First-principles data

As measured, unstrained NbC (Fm-3m) has a Young's modulus of 580 GPa. As measured, unstrained NbC (cubic, Fm-3m) has a shear modulus of 200 GPa (293 K). As measured, unstrained NbC (rock salt, Fm-3m) has a C11 of 620 GPa (single crystal) and a C12 of 200 GPa (single crystal). DFT-PBE gives columbium carbide (Fm-3m) (with the lattice vectors of HfC) a density of states N(E) averaged over approximately EF ± 0.2 eV of 0.402 states/eV per atom, a mean carrier speed at the Fermi energy of 7.568 10⁵ m/s, an arithmetic mean of the Voigt and Reuss shear moduli of 157.5 GPa, a Young's modulus (Voigt–Reuss–Hill average) of 373.4 GPa, an elastic modulus C11 of 422.6 GPa and an elastic modulus C12 of 85.13 GPa.
DFT-PBE gives B4 Fe1 Mn4 Ni1 (C2/m) (with the lattice vectors of W₄FeNiB₄) a density of states N(E) averaged over approximately EF ± 0.2 eV of 0.642 states/eV per atom, a spin polarization around the Fermi energy of -8.18 % and a largest local magnetic moment (spin contribution) of 2.491 μB.
DFT-PBE gives C15 ScNi₂ (-0.5% biaxial strain parallel to (001)) a density of states N(E) averaged over approximately EF ± 0.2 eV of 0.772 states/eV per atom, a strain energy per atom of 0.432 meV atom⁻¹ and an average in-plane normal stress (+ tensile, − compressive) of -0.993 GPa.
DFT-PBEsol gives AgSb (P63/mmc) a density of states N(E) averaged over approximately EF ± 0.2 eV of 0.425 states/eV per atom and a mean carrier speed at the Fermi energy of 8.146 10⁵ m/s.
LAK predicts that ordered W₀.₅Mo₀.₅N (P-3m1) has a density of states N(E) averaged over approximately EF ± 0.2 eV of 0.417 states/eV per atom and a mean carrier speed at the Fermi energy of 7.638 10⁵ m/s.
DFT-PBE predicts that Fe3 Ni5 Zn2 (P4/mmm) has a density of states N(E) averaged over approximately EF ± 0.2 eV of 0.601 states/eV per atom, a spin polarization around the Fermi energy of -38.43 % and a largest local magnetic moment (spin contribution) of 2.685 μB.
RPBE gives ordered W₀.₅Mo₀.₅ (R-3m) a density of states N(E) averaged over approximately EF ± 0.2 eV of 0.787 states/eV per atom.
DFT-PBEsol predicts that HgZn2Sn (F-43m) has a density of states N(E) averaged over approximately EF ± 0.2 eV of 0.381 states/eV per atom and a mean carrier speed at the Fermi energy of 11.37 10⁵ m/s.
DFT (LDA) predicts that Rh2Cu (I4/mcm) (+1% biaxial strain in the (100) plane) has a density of states N(E) averaged over approximately EF ± 0.2 eV of 1.783 states/eV per atom, a spin polarization around the Fermi energy of 2.81 % and a largest local magnetic moment (spin contribution) of 0.621 μB.
DFT (LDA) gives tetragonal Bi₂Pd (+2.4% (001) biaxial strain, out-of-plane dimension fixed) a density of states N(E) averaged over approximately EF ± 0.2 eV of 0.409 states/eV per atom, a mean carrier speed at the Fermi energy of 8.429 10⁵ m/s, a strain energy per atom of 15.30 meV atom⁻¹ and an average in-plane normal stress (+ tensile, − compressive) of 4.033 GPa.
DFT-PBEsol predicts that cadmium tin diphosphide (P3m1) (+0.5% uniaxial strain parallel to [11-20]) has a density of states N(E) averaged over approximately EF ± 0.2 eV of 0.164 states/eV per atom, a mean carrier speed at the Fermi energy of 2.925 10⁵ m/s, a strain energy per atom of 0.075 meV atom⁻¹ and a stress along the uniaxial loading direction (positive for tension) of 0.253 GPa.
DFT-PBE gives Ir1 O5 W1 (I4mm) a density of states N(E) averaged over approximately EF ± 0.2 eV of 0.605 states/eV per atom.